We ran DD-PBE0 on HSE06 geometries on Ta replacing Hf in HfO2 (hafnium dioxide) in Pca21, #29 (charge -2, spin 1/2, about C1 symmetry, nucleus: Ta with 6 O at 2.06 to 2.37 Å, part of the defect and with the most spin) (remark: transition-metal guests' couplings missed their lab check; this charge is never the stable one; much of the isotropic part may be the PAW potential's error; the PAW potential made test molecules' isotropic parts too large; the electron may be partly the host's own; the orbital term is left out, and may be large; the isotropic part lacks core polarization) and found that its isotropic hyperfine coupling constant of ¹⁸¹Ta is -282 MHz.